Relaxed structures from a DFT study of Ni on Al's site at the threading mixed (a+c) dislocation in AlN (P63mc)

They can include metastable forms and reference structures, such as a clean host or a free molecule. Learned potentials proposed many of the starting structures, and made any amorphous part.

The defect in the dipole's cell (Al335N336Ni, charge -1, net moment 2 μB), relaxed in r2SCAN:
672
Lattice="18.421 -18.8895 1.8583 18.7425 18.8895 -2.6399 0 0 9.9566" pbc="T T T"
N 22.889 11.659 -1.55
N 16.704 11.743 -1.474
Al 27.497 7.227 -1.408
N 19.826 11.699 -1.43
N 15.296 14.501 -1.37
Al 25.938 9.852 -1.273
N 18.458 14.419 -1.254
N 21.548 14.378 -1.286
Al 24.439 7.208 -1.078
Al 13.498 9.948 -1.143
Al 26.081 4.578 -1.037
Al 15.112 7.207 -0.993
Al 22.874 9.873 -1.002
Al 24.457 12.521 -1.025
N 20.381 17.098 -0.983
N 17.299 17.15 -0.975
Al 18.261 7.216 -0.88
Al 21.37 7.203 -0.907
Al 16.653 9.923 -0.94
Al 19.785 9.897 -0.892
Al 15.136 12.659 -0.936
Al 16.839 4.516 -0.791
Al 19.964 4.519 -0.761
Al 23.045 4.519 -0.834
Al 18.294 12.603 -0.799
Al 21.4 12.571 -0.827
Al 34.483 0.993 -0.657
Al 24.862 1.851 -0.657
Al 27.912 2.033 -0.742
Al 31.395 1.278 -0.632
Al 18.689 1.819 -0.569
Al 21.78 1.819 -0.59
Al 16.942 15.335 -0.61
Al 20.056 15.285 -0.584
Al 29.578 -0.478 -0.486
Al 23.6 -0.877 -0.365
Al 26.673 -0.799 -0.366
N 31.934 4.766 -0.424
Al 18.891 18.012 -0.285
Al 25.466 -3.558 -0.089
Al 9.439 0.451 -0.068
Al 33.384 3.728 -0.137
N 30.382 -4.287 -0.006
N 7.096 4.416 -0.013
Al 28.656 -3.438 0.139
Al 6.547 0.777 0.053
Al 3.489 0.868 0.056
Al 27.195 -6.235 0.203
Al 13.181 -3.683 0.234
N 28.912 4.688 0.33
N 8.837 7.103 0.311
Al 5.427 3.538 0.386
N 10.376 4.272 0.487
N 27.429 7.27 0.47
N 10.408 9.92 0.47
Al 30.357 -6.12 0.559
N 8.713 -4.669 0.627
Al 8.619 3.434 0.605
Ni 30.582 3.849 0.588
N 25.891 9.89 0.611
Al 11.767 -6.376 0.701
Al 7.195 6.21 0.704
N 11.966 7.118 0.662
N 7.168 -7.276 0.787
N 26.04 4.563 0.84
N 24.411 7.215 0.808
N 13.521 9.947 0.775
N 32.637 -1.598 0.913
Al 29.016 6.408 0.878
N 15.127 7.194 0.92
N 22.847 9.891 0.89
N 24.406 12.564 0.863
Al 10.256 -9.024 0.967
Al 10.269 -3.885 0.993
N 13.68 4.412 0.971
N 18.269 7.209 1.023
N 21.364 7.202 0.989
Al 27.468 9.015 1.036
N 16.663 9.924 0.967
N 19.777 9.906 1.007
N 15.155 12.669 0.974
Al 32.228 -3.406 1.101
N 27.955 1.958 1.133
N 16.857 4.496 1.117
N 19.976 4.506 1.139
N 23.044 4.507 1.059
Al 10.363 6.127 1.05
N 18.283 12.62 1.104
N 21.368 12.598 1.069
Al 8.741 -6.419 1.197
N 5.814 -4.575 1.161
N 34.526 1.024 1.245
N 24.883 1.821 1.242
Al 11.938 8.977 1.206
N 31.494 1.3 1.262
N 12.504 1.612 1.335
N 15.611 1.763 1.322
N 18.708 1.8 1.334
N 21.799 1.8 1.311
Al 25.985 6.348 1.307
N 20.01 15.319 1.317
N 16.905 15.355 1.295
N 29.552 -0.55 1.363
Al 27.629 3.75 1.383
Al 13.557 6.26 1.426
Al 24.407 8.986 1.37
Al 13.515 11.789 1.368
N 7.791 -1.97 1.497
N 20.531 -0.909 1.545
N 23.613 -0.902 1.534
N 26.672 -0.841 1.525
Al 12.164 3.44 1.548
Al 22.931 6.305 1.549
Al 15.075 9.025 1.466
Al 22.906 11.654 1.538
N 4.719 -1.836 1.6
N 11.325 -1.327 1.637
N 14.358 -0.994 1.64
N 17.446 -0.918 1.577
Al 34.25 -0.8 1.594
Al 16.716 6.316 1.604
Al 19.841 6.312 1.64
Al 18.22 9.014 1.585
Al 21.331 8.99 1.555
Al 16.689 11.728 1.596
Al 19.824 11.688 1.649
N 18.849 18.051 1.613
N 22.323 -14.386 1.707
N 19.207 -14.338 1.714
Al 7.376 -3.751 1.724
N 22.351 -3.619 1.748
Al 15.325 3.583 1.725
Al 24.622 3.63 1.652
N 33.37 3.772 1.739
Al 15.256 14.456 1.691
N 19.25 -3.614 1.762
N 25.485 -3.592 1.82
Al 31.29 -0.513 1.774
N 9.413 0.483 1.794
Al 18.456 3.614 1.784
Al 21.555 3.61 1.762
Al 18.433 14.394 1.819
Al 21.533 14.357 1.796
Al 18.832 -17.978 1.934
N 16.159 -14.269 1.853
N 20.93 -11.685 1.868
N 24.08 -11.734 1.934
N 22.55 -9.018 1.939
N 20.943 -6.316 1.883
N 24.07 -6.319 1.929
N 16.179 -3.633 1.867
N 6.557 0.817 1.943
Al 26.513 1 1.889
N 17.831 -11.642 1.955
N 19.43 -8.99 1.955
N 17.846 -6.306 1.961
Al 4.383 -3.645 1.975
N 28.673 -3.476 2.041
Al 14.132 0.835 2.016
N 3.511 0.896 1.955
Al 17.205 0.898 1.999
Al 20.293 0.906 1.986
Al 23.391 0.918 1.952
Al 29.696 1.646 1.961
Al 33.059 1.983 2.005
N 16.343 -8.973 2.118
N 25.697 -9.024 2.067
N 27.221 -6.258 2.113
N 13.156 -3.755 2.101
Al 17.273 17.12 2.097
Al 20.352 17.073 2.092
Al 20.726 -15.295 2.205
N 14.762 -11.587 2.211
N 14.78 -6.337 2.179
Al 19.027 -1.802 2.218
Al 22.114 -1.799 2.198
Al 25.209 -1.758 2.215
Al 28.31 -1.613 2.217
Al 11.173 0.522 2.182
Al 17.654 -15.256 2.275
Al 15.954 -1.824 2.288
Al 9.49 -1.497 2.335
Al 6.338 -1.02 2.276
Al 3.232 -0.925 2.328
N 5.45 3.573 2.294
Al 19.365 -12.581 2.438
Al 22.47 -12.615 2.422
N 13.264 -8.962 2.432
Al 20.823 -4.506 2.387
Al 23.945 -4.494 2.416
Al 12.904 -1.966 2.397
N 30.298 3.604 2.436
Al 20.982 -9.902 2.51
Al 19.407 -7.199 2.525
Al 22.511 -7.209 2.502
N 30.406 -6.134 2.481
Al 17.746 -4.506 2.457
N 8.632 3.436 2.494
Al 16.3 -12.536 2.607
N 11.712 -11.576 2.64
Al 17.895 -9.88 2.606
Al 24.106 -9.927 2.561
Al 25.653 -7.19 2.614
N 11.714 -6.335 2.58
Al 27.124 -4.405 2.57
Al 2.024 1.802 2.65
N 7.223 6.227 2.614
Al 16.345 -7.202 2.686
Al 14.722 -4.55 2.652
Al 8.189 1.592 2.65
Al 5.106 1.743 2.652
Al 31.861 4.553 2.675
Al 27.248 -9.942 2.76
N 10.2 -8.983 2.847
N 10.143 -3.654 2.762
N 28.949 6.367 2.76
Al 14.835 -9.852 2.859
Al 28.801 -7.113 2.876
N 27.419 8.988 2.92
Al 13.277 -12.481 2.997
Al 13.295 -7.205 3.001
N 32.167 -3.444 2.978
Al 7.096 4.377 3.049
N 10.419 6.127 2.973
N 8.685 -6.356 3.076
Al 11.704 -4.55 3.098
Al 30.419 -4.289 3.075
N 11.973 8.963 3.123
Al 11.784 -9.848 3.247
N 25.924 6.316 3.196
N 27.489 3.661 3.257
N 13.584 6.244 3.336
N 24.367 8.971 3.26
N 13.543 11.793 3.286
Al 10.261 -7.244 3.443
N 12.144 3.451 3.44
Al 29.048 4.617 3.422
N 22.886 6.283 3.444
Al 8.807 7.092 3.371
N 15.093 9.021 3.377
N 22.888 11.66 3.428
N 34.22 -0.766 3.489
N 24.542 3.59 3.544
N 16.71 6.302 3.51
N 19.814 6.295 3.541
N 18.218 9.013 3.489
N 21.31 8.985 3.452
Al 10.381 9.918 3.532
N 16.704 11.744 3.505
N 19.826 11.7 3.549
N 7.278 -3.663 3.591
N 31.286 -0.546 3.648
N 15.302 3.562 3.632
Al 10.422 4.3 3.572
Al 27.484 7.238 3.566
N 15.295 14.504 3.608
Al 8.831 -4.623 3.745
N 18.419 3.588 3.688
N 21.501 3.579 3.661
Al 11.949 7.13 3.723
Al 25.935 9.857 3.705
N 18.458 14.421 3.724
N 21.548 14.379 3.692
N 18.859 -17.949 3.835
N 26.437 0.945 3.795
N 29.567 1.36 3.843
Al 13.498 9.949 3.836
Al 7.215 -7.255 3.884
N 4.317 -3.599 3.867
N 14.105 0.8 3.912
N 17.168 0.865 3.899
N 20.246 0.872 3.887
N 23.333 0.877 3.854
N 33.036 2.041 3.891
Al 26.058 4.581 3.942
Al 24.434 7.211 3.9
Al 32.63 -1.656 3.98
Al 13.658 4.455 4.032
Al 15.112 7.207 3.985
Al 16.653 9.924 4.038
Al 22.872 9.875 3.977
Al 24.456 12.523 3.954
Al 15.135 12.661 4.043
N 20.38 17.098 3.995
N 17.297 17.154 4.002
N 20.745 -15.268 4.108
N 18.984 -1.836 4.117
N 22.073 -1.834 4.1
N 25.17 -1.802 4.118
N 28.258 -1.683 4.115
N 11.155 0.554 4.057
Al 23.036 4.52 4.145
Al 18.26 7.216 4.098
Al 21.368 7.203 4.071
Al 19.784 9.898 4.086
N 17.662 -15.225 4.172
N 15.912 -1.862 4.184
N 9.429 -1.384 4.238
N 6.28 -0.965 4.18
N 3.18 -0.879 4.229
Al 27.897 2.03 4.221
Al 16.838 4.516 4.188
Al 19.961 4.519 4.217
Al 18.294 12.604 4.18
Al 21.4 12.572 4.151
N 19.368 -12.559 4.335
N 22.484 -12.592 4.325
Al 5.827 -4.596 4.259
N 20.792 -4.528 4.287
N 23.927 -4.518 4.324
N 12.884 -2.021 4.277
Al 34.491 0.983 4.326
Al 31.43 1.222 4.321
Al 24.859 1.849 4.315
N 20.978 -9.892 4.41
N 19.383 -7.207 4.422
N 22.503 -7.216 4.407
N 17.704 -4.534 4.351
Al 12.505 1.676 4.405
Al 15.595 1.793 4.396
Al 18.688 1.819 4.409
Al 21.778 1.818 4.388
Al 16.943 15.338 4.369
Al 20.056 15.286 4.395
N 16.29 -12.512 4.496
N 17.876 -9.871 4.499
N 24.117 -9.922 4.469
N 25.662 -7.204 4.527
N 14.661 -4.585 4.537
N 27.119 -4.442 4.486
Al 29.576 -0.475 4.471
N 8.14 1.655 4.542
N 1.983 1.845 4.55
Al 17.371 -17.038 4.557
N 16.302 -7.216 4.576
Al 7.737 -2.043 4.596
Al 20.514 -0.89 4.622
Al 23.598 -0.878 4.614
Al 26.668 -0.8 4.612
N 5.067 1.79 4.552
N 31.824 4.657 4.578
N 27.275 -9.953 4.677
N 14.794 -9.865 4.746
Al 4.687 -1.868 4.677
Al 11.293 -1.211 4.732
Al 14.344 -0.953 4.716
Al 17.431 -0.895 4.654
Al 18.891 18.012 4.694
Al 19.234 -14.371 4.795
Al 22.339 -14.415 4.781
N 28.832 -7.135 4.794
Al 19.238 -3.598 4.841
Al 22.334 -3.599 4.822
Al 33.382 3.711 4.816
Al 16.187 -14.313 4.944
N 13.224 -12.517 4.878
Al 20.94 -11.698 4.945
N 13.239 -7.232 4.885
Al 25.463 -3.56 4.89
Al 9.439 0.451 4.909
Al 17.856 -11.663 5.039
Al 24.073 -11.745 5.002
Al 19.438 -8.991 5.036
Al 22.544 -9.015 5.013
Al 17.85 -6.298 5.045
Al 20.935 -6.304 4.96
Al 24.053 -6.302 5.001
N 11.62 -4.63 4.967
N 30.38 -4.286 4.968
Al 16.178 -3.609 4.952
Al 6.547 0.777 5.031
Al 3.489 0.868 5.035
N 7.095 4.416 4.965
N 11.736 -9.872 5.129
Al 25.677 -9.021 5.134
Al 28.652 -3.444 5.11
Al 16.362 -8.985 5.207
Al 27.194 -6.237 5.181
Al 13.181 -3.683 5.212
Al 14.799 -11.649 5.304
N 10.202 -7.275 5.323
Al 14.8 -6.323 5.274
N 28.954 4.653 5.281
N 8.837 7.103 5.289
Al 5.426 3.539 5.364
N 27.432 7.257 5.445
N 10.408 9.921 5.449
Al 13.307 -8.988 5.527
Al 30.356 -6.119 5.537
N 10.375 4.272 5.465
N 8.712 -4.666 5.606
Al 8.618 3.434 5.583
Al 30.52 3.86 5.645
N 11.966 7.119 5.641
N 25.894 9.885 5.59
Al 11.777 -11.627 5.74
Al 11.767 -6.374 5.68
Al 7.195 6.21 5.683
N 7.166 -7.273 5.765
N 26.049 4.562 5.821
N 24.412 7.213 5.786
N 13.521 9.948 5.753
N 24.408 12.562 5.842
Al 10.254 -9.021 5.946
N 32.639 -1.591 5.888
N 13.68 4.412 5.95
Al 29.013 6.399 5.852
N 15.127 7.194 5.898
N 16.663 9.925 5.946
N 22.848 9.891 5.868
Al 10.269 -3.882 5.973
N 23.045 4.508 6.038
Al 10.363 6.127 6.028
N 18.269 7.209 6.002
N 21.365 7.202 5.967
Al 27.47 9.007 6.014
N 19.777 9.906 5.986
N 21.369 12.597 6.048
N 15.155 12.672 5.952
N 5.813 -4.574 6.14
Al 32.23 -3.405 6.082
N 27.944 1.956 6.101
N 16.857 4.496 6.096
N 19.976 4.506 6.117
N 18.283 12.621 6.082
Al 8.741 -6.417 6.176
N 34.505 1.031 6.23
N 31.45 1.359 6.207
N 24.879 1.823 6.216
Al 11.938 8.977 6.184
N 29.557 -0.527 6.34
N 12.504 1.612 6.314
N 15.611 1.763 6.3
N 18.708 1.8 6.312
N 21.798 1.801 6.289
Al 25.984 6.347 6.291
Al 24.408 8.985 6.349
Al 13.516 11.79 6.347
N 20.01 15.319 6.296
N 16.905 15.358 6.274
Al 27.627 3.748 6.376
Al 13.557 6.26 6.404
Al 15.075 9.026 6.444
N 17.329 -16.996 6.455
N 7.79 -1.969 6.476
N 20.532 -0.909 6.523
N 23.614 -0.9 6.513
N 26.675 -0.835 6.505
Al 12.164 3.44 6.526
Al 22.931 6.306 6.528
Al 21.331 8.99 6.534
Al 22.906 11.653 6.516
N 4.718 -1.836 6.579
N 11.324 -1.328 6.615
N 14.358 -0.995 6.618
N 17.446 -0.919 6.555
Al 34.255 -0.797 6.58
Al 24.622 3.632 6.63
Al 16.716 6.316 6.582
Al 19.841 6.312 6.619
Al 18.22 9.014 6.564
Al 16.689 11.729 6.574
Al 19.823 11.689 6.627
N 18.851 18.05 6.592
N 22.321 -14.386 6.685
N 19.202 -14.338 6.692
Al 7.375 -3.75 6.702
N 19.25 -3.615 6.741
N 22.352 -3.619 6.726
Al 31.316 -0.51 6.746
Al 15.326 3.583 6.703
Al 21.556 3.611 6.741
N 33.379 3.791 6.691
Al 15.255 14.461 6.671
N 16.145 -14.269 6.829
N 20.93 -11.685 6.846
N 16.179 -3.634 6.846
N 25.486 -3.59 6.798
N 9.413 0.483 6.772
Al 18.456 3.614 6.763
Al 18.433 14.395 6.797
Al 21.533 14.357 6.775
Al 18.833 -17.978 6.913
N 24.08 -11.733 6.912
N 17.83 -11.645 6.932
N 19.429 -8.991 6.933
N 22.55 -9.017 6.918
N 17.844 -6.309 6.94
N 20.943 -6.317 6.861
N 24.07 -6.318 6.907
N 6.557 0.817 6.921
N 3.509 0.896 6.933
Al 23.388 0.919 6.931
Al 26.494 1.003 6.876
Al 29.6 1.406 6.904
N 25.697 -9.023 7.045
Al 4.382 -3.644 6.954
N 28.675 -3.469 7.009
Al 14.132 0.834 6.994
Al 17.205 0.898 6.978
Al 20.293 0.906 6.965
Al 33.037 2.01 6.994
N 16.339 -8.981 7.096
N 27.222 -6.255 7.092
N 13.155 -3.757 7.079
Al 17.275 17.122 7.079
Al 20.353 17.072 7.071
Al 20.724 -15.295 7.182
N 14.758 -11.612 7.188
N 14.779 -6.34 7.158
Al 19.027 -1.803 7.196
Al 22.114 -1.799 7.177
Al 25.21 -1.757 7.195
Al 28.307 -1.616 7.199
Al 11.173 0.522 7.16
Al 17.649 -15.256 7.251
Al 15.954 -1.825 7.266
Al 9.488 -1.494 7.313
Al 6.337 -1.019 7.255
Al 3.232 -0.924 7.307
N 5.45 3.573 7.271
Al 19.366 -12.581 7.416
Al 22.47 -12.615 7.4
N 13.263 -8.971 7.41
Al 17.746 -4.507 7.435
Al 20.823 -4.506 7.365
Al 23.946 -4.493 7.395
Al 12.903 -1.968 7.376
N 30.405 3.697 7.42
Al 20.982 -9.902 7.488
Al 24.106 -9.926 7.54
Al 19.407 -7.2 7.503
Al 22.511 -7.209 7.481
N 30.406 -6.132 7.46
Al 27.127 -4.401 7.548
N 8.632 3.436 7.472
Al 16.306 -12.54 7.59
N 11.712 -11.592 7.614
Al 17.896 -9.882 7.585
Al 25.653 -7.188 7.592
N 11.715 -6.34 7.559
Al 14.722 -4.553 7.631
Al 8.189 1.592 7.629
Al 5.106 1.743 7.631
Al 2.022 1.803 7.628
N 7.224 6.227 7.592
Al 27.248 -9.941 7.738
Al 16.344 -7.206 7.664
N 10.144 -3.658 7.743
Al 31.952 4.618 7.713
N 28.96 6.352 7.73
Al 14.832 -9.864 7.835
N 10.203 -8.992 7.826
Al 28.802 -7.112 7.854
N 27.424 8.98 7.897
Al 13.277 -12.502 7.95
Al 13.295 -7.211 7.979
N 32.165 -3.438 7.957
Al 7.097 4.377 8.027
N 10.419 6.127 7.951
N 8.686 -6.36 8.054
Al 11.704 -4.554 8.077
Al 30.424 -4.289 8.058
N 11.973 8.963 8.101
Al 11.786 -9.86 8.228
N 27.527 3.664 8.234
N 25.931 6.314 8.176
N 24.369 8.969 8.238
N 13.584 6.244 8.315
Al 8.807 7.092 8.349
N 13.543 11.792 8.264
Al 10.262 -7.249 8.422
N 12.144 3.451 8.418
Al 29.11 4.602 8.444
N 22.889 6.282 8.423
N 15.093 9.021 8.355
N 21.311 8.984 8.43
N 34.225 -0.761 8.471
N 24.555 3.591 8.52
N 16.711 6.302 8.488
N 19.816 6.295 8.519
N 18.219 9.012 8.467
Al 10.381 9.918 8.51
N 7.278 -3.665 8.569
N 31.299 -0.514 8.613
N 15.303 3.562 8.61
N 21.506 3.58 8.64
Al 10.422 4.3 8.551
Al 8.831 -4.626 8.723
N 18.421 3.588 8.667
Al 11.949 7.13 8.701
N 18.854 -17.948 8.814
N 4.318 -3.6 8.846
N 23.335 0.88 8.833
N 26.438 0.953 8.778
N 29.537 1.319 8.783
Al 7.216 -7.258 8.862
N 14.105 0.8 8.89
N 17.168 0.865 8.877
N 20.247 0.873 8.866
N 33.026 2.061 8.875
Al 32.628 -1.634 8.97
N 11.155 0.554 9.035
Al 13.658 4.455 9.011
N 20.745 -15.268 9.085
N 17.664 -15.224 9.147
N 18.985 -1.835 9.096
N 22.074 -1.832 9.078
N 25.172 -1.8 9.095
N 28.259 -1.686 9.088
Al 5.827 -4.598 9.237
N 15.912 -1.862 9.163
N 9.43 -1.384 9.216
N 6.281 -0.965 9.158
N 3.181 -0.88 9.207
N 19.37 -12.558 9.313
N 22.485 -12.592 9.303
N 17.705 -4.532 9.329
N 20.794 -4.527 9.265
N 23.928 -4.517 9.302
N 12.884 -2.021 9.255
N 20.979 -9.892 9.388
N 24.118 -9.921 9.448
N 19.385 -7.206 9.4
N 22.503 -7.216 9.385
Al 12.505 1.676 9.384
Al 15.596 1.793 9.374
Al 17.365 -17.036 9.535
N 16.297 -12.508 9.476
N 17.879 -9.869 9.477
N 25.663 -7.203 9.505
N 14.661 -4.584 9.515
N 27.123 -4.44 9.465
N 8.14 1.655 9.52
N 1.983 1.844 9.527
N 5.067 1.79 9.53
N 16.305 -7.212 9.553
Al 7.738 -2.044 9.574
Al 17.431 -0.895 9.632
Al 20.515 -0.89 9.6
N 27.275 -9.953 9.655
N 14.8 -9.855 9.72
Al 4.687 -1.868 9.656
Al 11.293 -1.211 9.71
Al 14.345 -0.953 9.694
Al 19.236 -14.371 9.774
Al 22.339 -14.415 9.759
N 13.243 -12.486 9.819
N 28.833 -7.136 9.773
Al 19.239 -3.597 9.819
Al 22.335 -3.598 9.8
Al 16.197 -14.31 9.924
Al 20.942 -11.698 9.924
N 13.24 -7.232 9.863
Al 20.936 -6.303 9.938
N 11.621 -4.632 9.945
Al 16.179 -3.608 9.93
Al 17.862 -11.66 10.02
Al 24.073 -11.745 9.98
Al 19.44 -8.99 10.014
Al 22.545 -9.014 9.992
Al 17.851 -6.296 10.023
Al 24.054 -6.301 9.98
N 11.739 -9.875 10.108
Al 25.677 -9.021 10.112
Al 16.367 -8.979 10.185
Al 14.808 -11.631 10.282
N 10.204 -7.277 10.301
Al 14.801 -6.322 10.251
Al 13.309 -8.988 10.505
Al 11.787 -11.634 10.718
N 17.33 -16.994 11.431
